{"compound": "L21 Cu₂TiAl", "system": "neutral missing Cu atom, Cu-rich chemical potentials", "method": "DFT (r2SCAN)", "ΔEf [eV]": 0.88}
{"compound": "Si5O(PO4)6", "space_group": "R-3", "system": "As on Si's site, site 6c at 0 0 0.18, in the growth that favours it most", "method": "r2SCAN with HSE06 band edges", "defect formation energy ΔHD,q (q = +1, EF = EV) [eV]": -2.26, "defect formation energy ΔHD,q (q = 0, EF = EV) [eV]": 1.34, "defect formation energy ΔHD,q (q = -1, EF = EV) [eV]": 5.45}
{"compound": "KNd2CuS4", "space_group": "Cmcm", "system": "(001) surface, ending in S over Nd, from the bulk band edges", "method": "DFT (r2SCAN)", "remark": "4f levels left out", "electron affinity (EA) [eV]": 4.06}
{"compound": "Ga0.933Ru0.067Sb", "space_group": "F-43m", "system": "random alloy", "method": "hybrid DFT (HSE06)", "calculated VBM–CBM gap [eV]": 0.59}
{"compound": "Sr₆ScCr(BO₃)₆", "space_group": "R3̄, #148", "system": "Sr vacancy migration, ion charge: 2, path: the easiest", "method": "HSE06 on a learned potential's paths", "barrier height for migration [eV]": 1.69}
{"compound": "LaSbS₂Br₂", "space_group": "P2₁/c, #14", "system": "Zr atom occupying a La lattice site, at (0.38, 0.62, 0.26), Wyckoff 4e, for the growth condition that minimizes the defect's E_f", "method": "r2SCAN+rVV10 with HSE06 band edges", "defect formation energy ΔHD,q (q = +1, EF = EV) [eV]": 0.01, "defect formation energy ΔHD,q (q = 0, EF = EV) [eV]": 2.14, "defect formation energy ΔHD,q (q = -1, EF = EV) [eV]": 4.67}
{"compound": "Nb₂Pd₃Se₈", "space_group": "Pbam, #55", "system": "As atom occupying a Se lattice site, Wyckoff position 4g (0.03, 0.84, 0)", "method": "r2SCAN with HSE06 band edges", "N_unpaired (q = 0)": 1, "N_unpaired (q = -1)": 0.00}
{"compound": "bixbyite In₂O₃", "system": "Mo atom occupying an In lattice site neighboring a F atom occupying an O lattice site", "method": "hybrid DFT (HSE06)", "pairing energy for F_O⁺¹ + Mo_In⁺³ -> (F_O-Mo_In)⁺⁴ (positive if bound) [eV]": -1.13, "pairing energy for F_O⁺¹ + Mo_In⁺² -> (F_O-Mo_In)⁺³ (positive if bound) [eV]": -0.82, "pairing energy for F_O⁺¹ + Mo_In⁺¹ -> (F_O-Mo_In)⁺² (positive if bound) [eV]": -0.48}
{"compound": "Nb₂Al₀.₅Ga₀.₅C", "space_group": "P6₃/mmc, #194", "system": "substitutionally disordered alloy", "method": "DFT (r2SCAN)", "volume per atom [Å3/atom]": 14.5}
{"compound": "Zr₂Pd₂GaBi", "space_group": "I4̄2d, #122", "system": "(1 0 1) slab, terminated by half a layer of Pd, with ZrBi, Pd and ZrGa beneath", "method": "DFT (r2SCAN)", "surface formation energy [J/m^2]": 1.49}
{"compound": "Zn2P2S6", "space_group": "C2/m", "system": "Cl on S's site, site 8j at 0.25 0.33 0.25", "method": "hybrid DFT (HSE06)", "charge-state transition level (-1/+1) referenced to the VBM [eV]": 1.70, "charge-state transition level (-1/+1) under the CBM [eV]": 1.48}
{"compound": "Zn₃SeS₂", "space_group": "Cc, #9", "system": "Ni atom occupying a Zn lattice site, position 4a, x/a = 0.02, y/b = 0.41, z/c = 0.01", "method": "r2SCAN with HSE06 band edges", "charge-state transition level (0/+1) referenced to the VBM [eV]": 0.37, "charge-state transition level (0/+1) under the CBM [eV]": 2.62, "charge-state transition level (-1/0) referenced to the VBM [eV]": 2.11, "charge-state transition level (-1/0) under the CBM [eV]": 0.87}
{"compound": "scheelite GdNbO₄", "system": "(1 0 1) slab, GdO-terminated, with O beneath", "method": "DFT (r2SCAN)", "atom-projected moment m of the Gd atoms closest to the surface [μB]": 6.80}
{"compound": "Sr2BiV3O11", "space_group": "P-1", "system": "(001) surface, ending in O over O and SrBiO", "method": "DFT (r2SCAN)", "surface formation energy [J/m^2]": 0.41}
{"compound": "ordered MgTe₀.₇₅S₀.₂₅", "space_group": "Pmn2₁, #31", "system": "(0 1 0) slab, Mg₂Te₂-terminated, with MgS beneath", "method": "r2SCAN+rVV10", "surface formation energy [J/m^2]": 0.47}
{"compound": "HfO2", "space_group": "Pca21", "system": "Sc on Hf's site next to Si on Hf's site", "method": "hybrid DFT (HSE06)", "remark": "the host may rearrange around Sc_Hf–Si_Hf(+2); the host may rearrange around Sc_Hf(+1)", "pairing energy for Fermi level at the host's own trapped hole's level (positive if bound) [eV]": 0.24}